Calculated properties

According to LDA, ScCoBC (space group Pmc21) (remark: doubtful: it includes the strain energy of another functional's geometry) has a formation energy per atom of -0.40 eV/atom. According to LDA, CdTe2O5 (space group C2/c) has an electron effective mass of 0.38 m0.